First-principles data

cubic Ge₃Mg₈Sn in Pm-3m, No. 221 by HSE06 (remark: doubtful: it includes the strain energy of another functional's geometry) => energy of mixing from Mg2Ge and Mg2Sn in the Fm-3m structure 14.73 meV/atom